Simulation summary

Task: estimate the ωB97M-V/SMD//B3LYP-D4 with no outer waters result for [Sr(C$_{6}$H$_{4}$O$_{2}$)(OH)(H$_{2}$O)$_{6}$]⁻(aq) (distorted capped square antiprismatic, singlet, ligand bound by 2 phenolic O; ligand, in any protonation state: catecholate).
Answer: intrinsic atomic orbital charge on Sr 1.79 e, intrinsic atomic orbital charge on the catecholate ligand -1.65 e, mean intrinsic atomic orbital charge per water ligand -0.07 e, intrinsic atomic orbital charge on the hydroxide ligand -0.70 e and intrinsic atomic orbital charge on the most positive H 0.420 e